Ba4InSbO8 (space group Cmmm) (at 300 K) was studied in r2SCAN, where its cutoff frequency for 50% of the phonon heat transport in 100 nm grains equals 63 1/cm and its cutoff frequency for 90% of the phonon heat transport in 100 nm grains equals 262 1/cm.
Mg2AlSbO6 (space group R3) was studied in r2SCAN, where its ordinary refractive index equals 1.838 and its refractive index for light polarized along the c axis equals 1.838.
Holes in Ba2HoSbO6 (space group Fm-3m) was studied in HSE06, where its absolute Seebeck coefficient S(T = 600 K) at doping level N = 1e+18 cm⁻³ equals 812 uV/K, its absolute Seebeck coefficient S(T = 600 K) at doping level N = 1e+19 cm⁻³ equals 614 uV/K, its absolute Seebeck coefficient S(T = 600 K) at doping level N = 1e+20 cm⁻³ equals 416 uV/K and its absolute Seebeck coefficient S(T = 600 K) at doping level N = 1e+21 cm⁻³ equals 219 uV/K.
Within r2SCAN, orthorhombic Cu$_2$SiS$_3$ (space group Imm2) (remark: without LO-TO splitting) is found to have a highest Γ-point phonon frequency of 557 1/cm.